Simulation summary

Task: estimate the DFT (r2SCAN) result for PbBaC4N4S4 (space group No. 5) (remark: doubtful).
Answer: me* 1.75 mₑ